First-principles data

compound, case, method, remark, result
reaction HCOOH* → HCO* + OH* on Mo(110) precovered with 1.7 PhEt per nm², "1.75 nm² cell, PhEt: ethylbenzene", harmonic transition-state theory on optB88-vdW//rev-vdW-DF2, the same calculation in rev-vdW-DF2 missed its lab check on clean surfaces' barriers; the search may have missed a lower arrangement of the layer; any barrier to entering the layer is left out, "base-10 logarithm of the reaction probability per incident gas molecule at 300 °C, if not blocked by the layer 0.0"
surface reaction SiH3N(CH3)2(ads) → SiH2N(CH3)2(ads) + H(ads) on Ni/Si-terminated NiSi(111) initially covered with CH2CHCH2 at 1.7 per nm², 1.16 nm² cell, harmonic transition-state theory on r2SCAN+rVV10//rev-vdW-DF2, "the same calculation in rev-vdW-DF2 missed its lab check on clean surfaces' barriers; may be too fast, as any rise to the separated fragments isn't counted", "base-10 logarithm of the reaction probability per incident gas molecule at 300 °C, if not blocked by the layer 0.0"
reaction NbCp(CO)4* → Nb(CO)4* + (Cp)* on Si-terminated NbSi2(10-12), -, harmonic transition-state theory on RPBE//rev-vdW-DF2, "the barrier may be far too high, as the path may not begin at the reactant's lowest pose", log10 of the reactive sticking coefficient at 300 °C -20.9
reaction Ir(acac)3* → Ir(acac)2* + acac* on Ir(111) precovered with 1.2 acac per nm², "1.61 nm² cell, acac: acetylacetonate", harmonic transition-state theory on RPBE//rev-vdW-DF2, "the barrier may be far too high, as the path may not begin at the reactant's lowest pose; any barrier to entering the layer is left out; DFT didn't follow the whole path; may be too fast, as any rise to the separated fragments isn't counted", "base-10 logarithm of the reaction probability per incident gas molecule at 300 °C, if not blocked by the layer -46.1"
SiH(CH3)3(a) → SiH(CH3)2(a) + CH3(a) on silicon-precovered ruthenium (0001) at 11.8 Si nm⁻², 1.02 nm² cell, harmonic transition-state theory on optB88-vdW//rev-vdW-DF2, "the same calculation in rev-vdW-DF2 missed its lab check on clean surfaces' barriers; the barrier may be too high, as the path starts above the reactants' lowest state; counts from the reactant's rearranged layer; the top may be too high, as its layer is in a higher form than the reactant's; may be too fast, as any rise to the separated fragments isn't counted", log10 of the reactive sticking coefficient at 300 °C -12.3
reaction Rh(acac)(cod)* → Rh(CH3C(O)CHC(CH2)O)(cod)* + H* on Rh(111) precovered with 0.6 acac per nm², "1.57 nm² cell, acac: acetylacetonate, cod: 1,5-cyclooctadiene", harmonic transition-state theory on rev-vdW-DF2, "this method missed its lab check on clean surfaces' barriers; any barrier to entering the layer is left out; may be too fast, as any rise to the separated fragments isn't counted", "base-10 logarithm of the reaction probability per incident gas molecule at 300 °C, if not blocked by the layer 0.0"
reaction Cu(dmap)2* → Cu(CH3N(CH3)CH2C(CH3)O)(dmap)* + H* on Al-terminated θ-CuAl2(001) precovered with 21.9 Cu per nm², "1.83 nm² cell, dmap: 1-dimethylamino-2-propoxide", harmonic transition-state theory on rev-vdW-DF2, "this method missed its lab check on clean surfaces' barriers; the layer has a lower arrangement that the search missed; the barrier may be far too high, as the path may not begin at the reactant's lowest pose; the surface itself rearranges; the layer rearranges into a lower form than its reference; the layer is metastable; may be too fast, as any rise to the separated fragments isn't counted", log10 of the reactive sticking coefficient at 300 °C 0.0
reaction SiH2Cl2* → SiH2Cl* + Cl* on Si-terminated CoSi2(111) precovered with 6.3 CH2CHCH2 per nm², 1.12 nm² cell, harmonic transition-state theory on optB88-vdW//rev-vdW-DF2, "the same calculation in rev-vdW-DF2 missed its lab check on clean surfaces' barriers; the layer rearranges into a higher form than its reference, and a lower one may exist; the search may have missed a lower arrangement of the layer; only an estimate, as no saddle converged", "base-10 logarithm of the reaction probability per incident gas molecule at 300 °C, if not blocked by the layer -62.0"
reaction C6H6* → cyclo[CCHCHCHCHCH]* + H* on Si-terminated tetragonal MoSi2(112) precovered with 16.9 Si per nm², 1.24 nm² cell, harmonic transition-state theory on optB88-vdW//rev-vdW-DF2, "the same calculation in rev-vdW-DF2 missed its lab check on clean surfaces' barriers; the layer has a lower arrangement that the search missed; the surface itself rearranges; counts from the reactant's rearranged layer; the top may be too high, as its layer is in a higher form than the reactant's", log10 of the reactive sticking coefficient at 300 °C -9.9
AlH(CH3)Cl* → AlHCl* + CH3* on Al/Ir-terminated IrAl(110), -, harmonic transition-state theory on rev-vdW-DF2, this method missed its lab check on barriers, log10 of the reactive sticking coefficient at 300 °C 0.0